r2SCAN+SOC gives vanadium at the tantalum position (3-fold site) in Ta3AlC2 MAX phase (1/24 substitution) (remark: doubtful: it includes the strain energy of another functional's geometry) a substitution energy of 0.25 eV. r2SCAN predicts that magnesium at the titanium position (Mg_{Ti}) in monoclinic TiPt7 in No. 12 (1/4 substitution) has a substitution energy of 1.10 eV. rMS-RPBEl predicts that orthorhombic Sr3Pd4Sb4 in No. 47 has a density of states within about 0.4 eV of the Fermi level of 0.334 states/eV per atom. r2SCAN predicts that a thin film exposing the (100) face of CaFeC (around 12 Å in thickness, indices relative to the ordered structure's axes, outermost Ca exchanged for Sr) has a density of states within about 0.2 eV of the Fermi level of 0.498 states/eV per atom. r2SCAN gives sulfur at the tellurium position (S_{Te}) in trigonal HgZn3Se3Te in No. 156 (1/4 substitution) a lattice constant a of 4.114 Å, a lattice constant c of 13.71 Å, a mean distance from the doped site to its 4 nearest neighbours of 2.518 Å and a change in volume per atom of -2.214 %. HISS gives a neutral Ca vacancy in CaCuO2 in Cmcm (32-atom cell) a density of states within about 0.4 eV of the Fermi level of 0.126 states/eV per atom. r2SCAN+SOC predicts that the orthorhombic Rh5In6 (001) surface in No. 71 (slab thickness = 13.6 Å) has a work function of 4.49 eV. SCAN+rVV10 predicts that the (100) surface of Sr4Sb2O in I4mm (9.9 Å film) has a calculated band gap of 0.52 eV. PET-OMAD-S (machine-learned potential) gives the rhombohedral Mg4Pd3Au (11-20) surface in No. 166 (slab thickness = 4.5 Å) a surface energy of 1.05 J/m2. PBEsol predicts that the rhombohedral CoPt (11-20) surface in No. 160 (slab thickness = 6.7 Å) has a work function of 4.93 eV. optB88-vdW gives cadmium at the gallium position (Cd_{Ga}) (site 1 of 3) in triclinic InGa6Sb7 in No. 1 (1/12 substitution) (remark: doubtful: it includes the strain energy of another functional's geometry) a substitution energy of 0.56 eV. mBEEF gives the trigonal Mg4Rh2Ag3 (10-10) surface in No. 164 (slab thickness = 11.5 Å) (remark: doubtful: it includes the strain energy of another functional's geometry) a surface energy of 1.40 J/m2. rVV10 gives a thin film exposing the (110) face of W5As4 (approximately 14 Å thick) a calculated band gap of 0.00 eV. HSE06 gives chromium at the aluminum position (Cr_{Al}) in B2 IrAl (1/16 substitution) a substitution energy of 1.62 eV. EAM (force field) predicts that tetragonal FePtPdNi in No. 119 (remark: without LO-TO splitting) has a top optical phonon of 255 cm-1. PBEsol predicts that tetragonal CrAu8 in No. 139 has an elastic constant C13 of 158.3 GPa, an elastic constant C33 of 187.4 GPa, an elastic constant C44 of 39.56 GPa, a largest spin moment on one atom of 3.701 μB, a Poisson's ratio (Hill average) of 0.425 and a longitudinal speed of sound in a polycrystal of 3.372 km/s. r2SCAN predicts that iridium at the magnesium position (Ir_{Mg}) in wurtzite-stannite MgCu2SiS4 (1/4 substitution) has a substitution energy of 4.70 eV. TASK predicts that a free-standing 2D crystal of hexagonal MoTe2 (molybdenum ditelluride) in No. 187 (2 ML) has a mean electron mass of 0.54 m_e. r2SCAN gives monoclinic Cd4HgZn2S7 in No. 8 a lattice constant a of 13.49 Å, a lattice constant b of 4.040 Å and a lattice constant c of 12.20 Å. TM gives rhombohedral GeSi8C in No. 160 a density of states within about 0.4 eV of the Fermi level of 0.078 states/eV per atom. PET-OMat-S (machine-learned potential) gives tetragonal MgLi2SiSe4 in No. 121 an energy of formation of -0.98 eV/atom. PBEsol predicts that the orthorhombic NbPdSi (010) surface in No. 62 (slab thickness = 5.6 Å) has a surface energy of 2.59 J/m2. r2SCAN predicts that tetragonal Mg4Sb2N in No. 139 has a lattice constant a of 4.304 Å, a lattice constant c of 14.58 Å, a density of 4.362 g/cm³, a mean distance to the nearest neighbour of 2.369 Å and a mean distance from Sb to its 9 nearest neighbours of 3.053 Å. HSE06 gives neutral antisite tantalum on the molybdenum sublattice (Ta_{Mo}) in monoclinic TaNbMoP3 in No. 8 (36 atoms per supercell) a density of states within about 0.4 eV of the Fermi level of 0.288 states/eV per atom.